First-principles data

compound; system; functional; remark; ¹⁷O quadrupole coupling constant (C_Q) [MHz]
InGaZnO4 in the amorphous phase; O atom (bonded to 1 Ga and 2 Zn at 1.82 to 1.97 Å), non-defective cell, melt-quench realization 2; HSE06 on r2SCAN geometries; "such values missed their lab check; a learned potential made the glass"; 4.17